DFT results

hexagonal In3La3Pt2 (P-62m, #189), Ca replacing La (Ca_La), 1 in 9 | PET-OMat-S (machine-learned potential) | ΔE_sub: 0.48 eV
orthorhombic As2Sr3(010) (Immm, #71), 8.9 Å film | sX-LDA | calculated minimum direct band gap: 0.389 eV
W2Cr2CN3 (P-6m2), Mo substituting for W, 25% Mo | DFT-HSE06 | density of electronic states g(E) within roughly 0.4 eV on either side of the Fermi level: 0.414 states/eV per atom
tetragonal Al3Mn4Zn (I4/mmm, #139) | RPA@PBEsol (remark: doubtful: it includes the strain energy of another functional's geometry) | heat of formation: -0.21 eV atom⁻¹
orthorhombic GaInNSb (Pmn21, #31) | r²SCAN+SOC | average volume per atom: 21.2 Å^3/atom
monoclinic HfS3SeZr (Cm, #8) | r²SCAN+D3(BJ) | average volume per atom: 23.2 Å^3/atom
Fe4Pd5 (I4/mmm) | PBEsol+DMFT | calculated E_gap: 0.00 eV
orthorhombic AlBP2(100) (Pmn21, #31), 12.1 Å film | r²SCAN+D3(BJ) | calculated E_gap: 1.55 eV
WTe2, Se substituting for Te in a sheet, 7.14% Se | HISS+SOC | calculated largest eigenvalue gap in the neighborhood of the Fermi level: 1.176 eV | calculated HOMO-LUMO gap: 1.176 eV
orthorhombic Ga2NiSc(010) (Cmcm, #63), 18.9 Å film | DFT-HSE06 | density of electronic states g(E) within roughly 0.2 eV on either side of the Fermi level: 0.356 states/eV per atom
orthorhombic B4Fe3(010) (Immm, #71), 7.4 Å film | DFT-PBEsol | work function Φ: 5.42 eV
PtAg3 (Pm-3m), Ca substituting for Ag, 1 in 24 | PET-OMAD-S (machine-learned potential) | ΔE_sub: -1.49 eV
chalcopyrite AlCuS2, Cr replacing Cu (Cr_Cu), 1 in 10 | DFT-PBEsol | total spin magnetic moment of the cell: 5 μ_B | maximum local spin moment: 3.683 μ_B
rhombohedral C7Hf2Ta2V3 (R-3m, #166), Zr replacing Hf (Zr_Hf), 16.7% Zr | r²SCAN+SOC | density of electronic states g(E) within roughly 0.4 eV on either side of the Fermi level: 0.411 states/eV per atom
tetragonal Al3CoCuNi(110) (P4mm, #99), 6.1 Å film | DFT (LDA) (remark: doubtful) | maximum local spin moment: 0.371 μ_B
Cl6Cs2FeNa double perovskite(110), 10.9 Å film | r²SCAN+rVV10 | maximum local spin moment: 4.069 μ_B